Na4C4P3N (#42), Fmm2 ordering
functional: MACE-MPA-0 (machine-learned potential)
remark: doubtful: it relaxed to a cell whose proportions differ from the given one's by over 8%
atomic volume: 21.7 Å³/atom